Calculated properties

- Hf2Si2O5N2 with an amorphous structure, reaction Si-N + H2 → Si-H + H-N of one molecule with one Si-N bond, at one 1.68 Å bond picked for a low transition state, with the attacked Si bonded to 2 O and 2 N, and the leaving N to 2 Si and 1 Hf at angles of 121° and 128° to the bond: r²SCAN on r²SCAN+rVV10 geometries (remark: barely checked against measurements; a learned potential made the glass; other bonds change too; probably about 0.2 eV too low, to judge by coupled cluster on molecules; the search is unsure in glasses with a metal; the attacked bond doesn't fully break) barrier height ΔE‡ relative to the infinitely separated molecule and glass 1.54 eV
- La2Hf2O7 with an amorphous structure, reaction La-O + NH3 → La-NH2 + H-O of one molecule with one La-O bond, for cleavage of one typical La–O bond of length 2.55 Å, La center bound to 8 O, departing O bound to 1 Hf and 3 La, angles at O of 90°, 102° and 103° to the bond: rev-vdW-DF2 on r²SCAN+rVV10 geometries (remark: barely checked against measurements; a learned potential made the glass; other bonds change too; probably about 0.2 eV too low, to judge by coupled cluster on molecules; the search is unsure in glasses with a metal; the energy may include a settling of the glass; a higher saddle may lie on the way) barrier height ΔE‡ relative to the infinitely separated molecule and glass 1.74 eV
- Nb2O5 with an amorphous structure, reaction Nb-O + H2 → Nb-H + H-O of one molecule with one Nb-O bond, attack on Nb bonded to 6 O, cleaving one typical 2 Å bond to O that bridges 2 Nb at 163°: r²SCAN on r²SCAN+rVV10 geometries (remark: barely checked against measurements; a learned potential made the glass; probably about 0.2 eV too low, to judge by coupled cluster on molecules; the search is unsure in glasses with a metal; reducing the cations instead may be far more favourable; the attacked bond doesn't fully break; a higher saddle may lie on the way) barrier height ΔE‡ relative to the infinitely separated molecule and glass 1.84 eV, activation energy relative to the molecule's lowest-energy state next to the bond 1.28 eV
- amorphous InGaZnO4, reaction Ga-O + H2O → Ga-OH + H-O of one molecule with one Ga-O bond, mean over 3 typical bonds: r²SCAN on r²SCAN+rVV10 geometries (remark: barely checked against measurements; a learned potential made the glass; probably about 0.2 eV too low, to judge by coupled cluster on molecules; the search is unsure in glasses with a metal; many such bonds gave no path; at some sites the attacked bond doesn't fully break; at some sites it includes a lasting rearrangement of the glass; at some sites a higher saddle may lie on the way) barrier height ΔE‡ relative to the infinitely separated molecule and glass 1.51 eV
- GeSe with an amorphous structure, reaction Ge-Ge + H2O → Ge-OH + H-Ge of one molecule with one Ge-Ge bond, one scissile bond of 2.65 Å chosen for a low-energy transition state, 2 Se and 2 Ge around the attacked Ge, 2 Se and 2 Ge around the leaving Ge at 99°, 108° and 140° to the scissile bond: rev-vdW-DF2 on r²SCAN+rVV10 geometries (remark: barely checked against measurements; a learned potential made the glass; probably about 0.2 eV too low, to judge by coupled cluster on molecules; the highest of 2 saddles) barrier height ΔE‡ relative to the infinitely separated molecule and glass 0.89 eV, activation energy relative to the molecule's lowest-energy state next to the bond 0.73 eV
- borophosphosilicate glass with three B and two P to 14 Si (modelled as Si28B6P4O75), reaction P=O + HCl → P(Cl)-OH of one molecule with one P=O bond, at one 1.45 Å bond picked as typical, with the attacked P bonded to O at 1.45, O at 1.56, O at 1.56 and O at 1.58 Å, and the double bond's O to 1 P: PBE0-D3(BJ) on r²SCAN+rVV10 geometries (remark: barely checked against measurements; the glass is a bond-switching model; probably about 0.2 eV too low, to judge by coupled cluster on molecules; includes a lasting rearrangement of the glass) barrier height ΔE‡ relative to the infinitely separated molecule and glass 0.80 eV
- Si2N2O with an amorphous structure, reaction Si-O + H2S → Si-SH + H-O of one molecule with one Si-O bond, site selected for a low-energy activated complex, Si–O distance 1.63 Å, first shell of 3 O and 1 N for the attacked Si and 2 Si for the leaving O, Si–O–Si = 122°: r²SCAN+rVV10 (remark: barely checked against measurements; a learned potential made the glass; probably about 0.2 eV too low, to judge by coupled cluster on molecules; the attacked bond doesn't fully break) barrier height ΔE‡ relative to the infinitely separated molecule and glass 1.17 eV, activation energy relative to the molecule's lowest-energy state next to the bond 1.14 eV
- α-cristobalite SiO2(101) with 4.9 NH2 per nm², etch step (*O)3SiF + HCl(g) → (*O)2SiClF + *OH (HCl breaking the Si-O back bond), 1.63 nm² cell: HSE06-D3(BJ)//r²SCAN+rVV10 (remark: r2SCAN+rVV10 missed its lab check on barriers; the surface is metastable, as it has a lower form) ΔE_TS vs. isolated reactants 1.10 eV, reverse activation energy 0.41 eV
- amorphous silicon oxycarbide with 9% C and no H (modelled as Si42C10O64), reaction Si-O + HBr → Si-Br + H-O of one molecule with one Si-O bond, at one 1.68 Å bond picked for a low transition state, with the attacked Si bonded to 3 O and 1 C, and the leaving O to 2 Si at an angle of 125° to the bond: rev-vdW-DF2 on r²SCAN+rVV10 geometries (remark: barely checked against measurements; the glass is a bond-switching model; probably about 0.2 eV too low, to judge by coupled cluster on molecules) barrier height ΔE‡ relative to the infinitely separated molecule and glass 0.18 eV, activation energy relative to the molecule's lowest-energy state next to the bond 0.68 eV
- amorphous SiO_x network with stoichiometry x = 1.5 (represented by Si44O66), reaction Si-Si + HCl → Si-Cl + H-Si of one molecule with one Si-Si bond, minimum from a search over such bonds: r²SCAN+rVV10 (remark: barely checked against measurements; the glass is a bond-switching model; probably about 0.2 eV too low, to judge by coupled cluster on molecules) barrier height ΔE‡ relative to the infinitely separated molecule and glass 0.70 eV
- NH2/NH-terminated β-Si3N4(0001) (6.0 NH2/nm², 6.0 NH/nm²), etch step (*N)2(*NH)Si(SH) + HF(g) + H2O(g) → (*N)2SiF(SH) + *NH2 + H2O(g) (HF breaking the Si-N back bond (to *NH), with H2O as the proton's relay), supercell cross-section 1.50 nm²: r²SCAN+rVV10 (remark: this method missed its lab check on barriers; a higher saddle may lie on the way; the path runs on past a lower adduct) ΔE_TS vs. isolated reactants 0.78 eV, reverse activation energy from an intermediate 1.27 eV
- amorphous SiBCN with 8% H (modelled as Si28B24N54C8H10), reaction B-C + HBr → B-Br + H-C of one molecule with one B-C bond, at one 1.57 Å bond picked as typical, with the attacked B bonded to 2 N and 1 C, and the leaving C to 2 B and 2 Si at angles of 108°, 113° and 114° to the bond: rev-vdW-DF2 on r²SCAN+rVV10 geometries (remark: barely checked against measurements; the glass is a bond-switching model; other bonds change too; this glass's gap and easiest reactions may be those of defects; probably about 0.2 eV too low, to judge by coupled cluster on molecules) barrier height ΔE‡ relative to the infinitely separated molecule and glass 3.49 eV, activation energy relative to the molecule's lowest-energy state next to the bond 1.39 eV
- GeO2 with an amorphous structure, reaction Ge-O + HCl → Ge-Cl + H-O of one molecule with one Ge-O bond, single site chosen for a low-energy product: bond length 1.74 Å, Ge under attack with 4 O neighbors, departing O with 2 Ge neighbors and a bond angle of 136°: PBE0-D3(BJ) on r²SCAN+rVV10 geometries (remark: barely checked against measurements; a learned potential made the glass; probably about 0.2 eV too low, to judge by coupled cluster on molecules; the attacked bond doesn't fully break) barrier height ΔE‡ relative to the infinitely separated molecule and glass 0.31 eV, activation energy relative to the molecule's lowest-energy state next to the bond 0.76 eV
- organosilicate glass (SiCOH) with CH2 as a quarter of its bridges (modelled as Si32C16O48H32), reaction Si-O + CH3OH → Si-OCH3 + H-O of one molecule with one Si-O bond, mean over 3 typical bonds: r²SCAN on r²SCAN+rVV10 geometries (remark: barely checked against measurements; the glass is a bond-switching model; probably about 0.2 eV too low, to judge by coupled cluster on molecules; a higher saddle may lie on the way; at some sites a higher saddle may lie on the way) barrier height ΔE‡ relative to the infinitely separated molecule and glass 2.12 eV, activation energy relative to the molecule's lowest-energy state next to the bond 2.42 eV
- ZnSnO3 with an amorphous structure, reaction Zn-O + H2O → Zn-OH + H-O of one molecule with one Zn-O bond, at one 1.98 Å bond picked for a low product, with the attacked Zn bonded to 5 O, and the leaving O to 2 Zn and 2 Sn at angles of 94°, 102° and 108° to the bond: rev-vdW-DF2 on r²SCAN+rVV10 geometries (remark: barely checked against measurements; a learned potential made the glass; other bonds change too; probably about 0.2 eV too low, to judge by coupled cluster on molecules; the search is unsure in glasses with a metal; the attacked bond doesn't fully break) barrier height ΔE‡ relative to the infinitely separated molecule and glass 1.07 eV
- GeSe2 with an amorphous structure, reaction Ge-Se + H2O → Ge-OH + H-Se of one molecule with one Ge-Se bond, attack on Ge bonded to 4 Se, cleaving one typical 2.4 Å bond to Se that bridges 2 Ge at 101°: rev-vdW-DF2 on r²SCAN+rVV10 geometries (remark: barely checked against measurements; a learned potential made the glass; probably about 0.2 eV too low, to judge by coupled cluster on molecules; the highest of 2 saddles) barrier height ΔE‡ relative to the infinitely separated molecule and glass 1.02 eV, activation energy relative to the molecule's lowest-energy state next to the bond 1.38 eV